DFT results

Calculations on Hg3Te2Br2 (I213) with r²SCAN+rVV10 yield an occupation n_4p per Br atom of 5.7 and a centre of gravity of the occupied Br 4p states with respect to the top of the valence band of -1.31 eV.
With DFT (r2SCAN), we obtain for Mg14GaSn (P4/mmm) an occupation n_4s per Ga atom of 1.7, a Ga 4s-band center vs. E_F (occupied states) of -6.06 eV, an occupation n_4p per Ga atom of 3.6, a Ga 4p-band center vs. E_F (occupied states) of -2.39 eV, an occupation n_5s per Sn atom of 1.8 and a Sn 5s-band center vs. E_F (occupied states) of -7.58 eV.
With DFT (r2SCAN), we obtain for Co2In5Y (Immm, #71) an occupation n_4d per Y atom of 1.9, an Y 4d-band center vs. E_F (occupied states) of -2.06 eV, an occupation n_3d per Co atom of 7.9, a Co 3d-band center vs. E_F (occupied states) of -1.90 eV, an occupation n_5s per In atom of 1.1 and an In 5s-band center vs. E_F (occupied states) of -5.95 eV.
With DFT (r2SCAN), we obtain for BaTiF6 (barium hexafluorotitanate) (Fm-3m, #225) an occupation n_5p per Ba atom of 5.9, a centre of gravity of the occupied Ba 5p states with respect to the top of the valence band of -8.15 eV, an occupation n_3d per Ti atom of 1.7, a centre of gravity of the occupied Ti 3d states with respect to the top of the valence band of -2.25 eV, an occupation n_2p per F atom of 5.6 and a centre of gravity of the occupied F 2p states with respect to the top of the valence band of -1.11 eV.
With DFT (r2SCAN), we obtain for Ir4LaSc (F-43m, #216) an occupation n_5d per Ir atom of 7.9 and an Ir 5d-band center vs. E_F (occupied states) of -2.92 eV.
Calculations on CoMn (R-3m, #166) with DFT (r2SCAN) yield an occupation n_3d per Mn atom of 5.7, a Mn 3d-band center vs. E_F (occupied states) of -2.91 eV, an occupation n_3d per Co atom of 7.7 and a Co 3d-band center vs. E_F (occupied states) of -2.91 eV.
Calculations on CdCrF6Tl (Imma, #74) with r²SCAN+U yield an occupation n_3d per Cr atom of 3.9, a centre of gravity of the occupied Cr 3d states with respect to the top of the valence band of -2.21 eV, an occupation n_2p per F atom of 5.7 and a centre of gravity of the occupied F 2p states with respect to the top of the valence band of -3.67 eV.
With r²SCAN+rVV10, we obtain for AsCl2Gd2 (P-3m1, #164) an occupation n_5d per Gd atom of 1.9, a Gd 5d-band center vs. E_F (occupied states) of -3.74 eV, an occupation n_4f per Gd atom of 7.1, a Gd 4f-band center vs. E_F (occupied states) of -6.19 eV, an occupation n_4s per As atom of 1.4 and an As 4s-band center vs. E_F (occupied states) of -11.41 eV.
With r²SCAN+rVV10, we obtain for C18H16CoN14O2 (P-1, #2) an occupation n_3d per Co atom of 7.2, a centre of gravity of the occupied Co 3d states with respect to the top of the valence band of -1.83 eV, an occupation n_2p per C atom of 2.4, a centre of gravity of the occupied C 2p states with respect to the top of the valence band of -5.78 eV, an occupation n_2p per O atom of 5.0 and a centre of gravity of the occupied O 2p states with respect to the top of the valence band of -5.49 eV.
With DFT (r2SCAN), we obtain for LaYCoCu (Amm2) an occupation n_5d per La atom of 2.5, a La 5d-band center vs. E_F (occupied states) of -1.81 eV, an occupation n_4f per La atom of 0.2, a La 4f-band center vs. E_F (occupied states) of -1.31 eV, an occupation n_4d per Y atom of 2.1 and an Y 4d-band center vs. E_F (occupied states) of -1.72 eV.
With DFT (r2SCAN), we obtain for GeTa4Zn (P4/mcc, #124) an occupation n_5d per Ta atom of 4.1, a Ta 5d-band center vs. E_F (occupied states) of -2.20 eV, an occupation n_3d per Zn atom of 9.9, a Zn 3d-band center vs. E_F (occupied states) of -7.54 eV, an occupation n_4s per Ge atom of 1.2 and a Ge 4s-band center vs. E_F (occupied states) of -10.10 eV.
Calculations on Cu5In7Y (Imm2, #44) with DFT (r2SCAN) yield an occupation n_4d per Y atom of 2.4, an Y 4d-band center vs. E_F (occupied states) of -2.36 eV, an occupation n_3d per Cu atom of 9.7, a Cu 3d-band center vs. E_F (occupied states) of -3.47 eV, an occupation n_5s per In atom of 1.1 and an In 5s-band center vs. E_F (occupied states) of -6.12 eV.
With r²SCAN+rVV10, we obtain for As2Ba5Bi (I4/mcm, #140) an occupation n_4s per As atom of 1.8, an As 4s-band center vs. E_F (occupied states) of -10.02 eV, an occupation n_4p per As atom of 5.0 and an As 4p-band center vs. E_F (occupied states) of -2.11 eV.
With DFT (r2SCAN), we obtain for CuInS3Zr (P2_1/m, #11) an occupation n_3d per Cu atom of 9.7, a centre of gravity of the occupied Cu 3d states with respect to the top of the valence band of -2.48 eV, an occupation n_5s per In atom of 1.8, a centre of gravity of the occupied In 5s states with respect to the top of the valence band of -3.22 eV, an occupation n_5p per In atom of 0.9 and an occupation n_4d per Zr atom of 2.7.
Calculations on HgO6PdTe (P-31c, #163) with DFT (r2SCAN) yield an occupation n_5p per Te atom of 1.2, a centre of gravity of the occupied Te 5p states with respect to the top of the valence band of -5.61 eV, an occupation n_2p per O atom of 4.9 and a centre of gravity of the occupied O 2p states with respect to the top of the valence band of -3.03 eV.
Calculations on zircosulfate (Zr(SO4)2·4H2O) with r²SCAN+rVV10 yield an occupation n_4d per Zr atom of 1.7, a centre of gravity of the occupied Zr 4d states with respect to the top of the valence band of -4.74 eV, an occupation n_1s per H atom of 0.4, a centre of gravity of the occupied H 1s states with respect to the top of the valence band of -7.09 eV, an occupation n_3p per S atom of 1.2 and a centre of gravity of the occupied S 3p states with respect to the top of the valence band of -6.09 eV.